| Compound | Space group | Case | Functional | Result |
|---|---|---|---|---|
| ZrTaAlC | P-6m2 | - | r2SCAN meta-GGA | Bader volume averaged over Zr sites 14.1 Å³; Bader volume averaged over Ta sites 15.4 Å³; Bader volume averaged over Al sites 20.7 Å³; Bader volume averaged over C sites 12.3 Å³ |
| MgSnTeO6 | P-31c | 119Sn Mössbauer spectrum | r2SCAN meta-GGA | Sn isomer shift relative to CaSnO3 or SnO2 0.14 mm/s; quadrupolar splitting for Sn -0.63 mm/s; Vzz(Sn) 7.65 ×10²¹ V/m²; ηQ(Sn) 0.00 |
| CsRbNa2Cl4 | P2/m | - | r2SCAN+rVV10 shifted to the HSE06 gap | direct absorption onset at α = 1 μm⁻¹ 6.15 eV; theoretical absorption onset relative to the band gap 0.08 eV; direct absorption onset at α = 10 μm⁻¹ 6.98 eV; direct-transition absorption coefficient α(589 nm) 0.00 per μm; theoretical maximum power conversion efficiency of a 0.5 μm thick solar cell from direct absorption 0.0 % |
| Y2Pd3 | Cmce | - | r2SCAN meta-GGA | ΔEf -0.82 eV per atom |
| K3BiCl6 | P2_1/c | - | r2SCAN+rVV10 | electron density-of-states effective mass 3.3 mₑ; 300 K effective density of conduction-band states NC 1.5e+20 cm^-3; splitting between the lowest and second-lowest conduction bands 0.00 eV; valence-band hole effective mass 7.1 mₑ; m*_DOS,h 7.5 mₑ; effective DOS Nv (T = 300 K) 5.1e+20 cm^-3 |
| Zr2Co2Ir2ZnIn | P-4m2 | - | r2SCAN meta-GGA | ε2^inter(3 eV) 15; ε2^inter(5 eV) 11 |
| Al5S8 | F-43m | - | r2SCAN meta-GGA | electronic DOS at the Fermi energy 0.37 per eV per atom |
| SrMg3 | R-3m | - | r2SCAN meta-GGA | Sr-4d N(EF) per eV per Sr atom 1.08 |